With DFT (PBEsol), we obtain for the Rh-Cu-Al compound RhCu₃Al₆ (P3m1) a stiffness matrix element C33 of 301.4 GPa, a stiffness matrix element C44 of 74.95 GPa, a νH of 0.236, a longitudinal sound velocity vl (polycrystalline) of 6.713 km/s, a polycrystalline transverse sound velocity of 3.945 km/s and a Debye temperature from elastic wave velocities of 531.2 K. With HSE06 hybrid DFT, we obtain for the Ag-Cu compound Ag₆Cu (R3̄) a stiffness matrix element C33 of 147.8 GPa, a stiffness matrix element C44 of 18.43 GPa, a νH of 0.401, a longitudinal sound velocity vl (polycrystalline) of 3.434 km/s, a polycrystalline transverse sound velocity of 1.395 km/s and a Debye temperature from elastic wave velocities of 183.0 K. With r2SCAN meta-GGA, we obtain for zirconium titanium nitride (ZrTi₄N₅) (I4/mmm) a stiffness matrix element C33 of 554.8 GPa, a stiffness matrix element C44 of 161.4 GPa, a νH of 0.230, a longitudinal sound velocity vl (polycrystalline) of 9.514 km/s, a polycrystalline transverse sound velocity of 5.634 km/s and a Debye temperature from elastic wave velocities of 859.6 K. With DFT (PBEsol), we obtain for bismuth gallium chloride (BiGaCl₆) (R3̄) (in the BiAlCl₆ lattice) a stiffness matrix element C33 of 60.64 GPa, a stiffness matrix element C44 of 27.01 GPa, a νH of 0.260, a longitudinal sound velocity vl (polycrystalline) of 3.642 km/s, a polycrystalline transverse sound velocity of 2.073 km/s and a Debye temperature from elastic wave velocities of 237.9 K.